Computed values

PBEsol gives the Sb_{Sn} defect in antiperovskite SnCo3C (substitution level 1/7) (remark: doubtful: the average over energy may be far from the value at the Fermi level itself, and can even change the other way) a density of states within about 0.4 eV of the Fermi level of 0.850 states/eV per atom.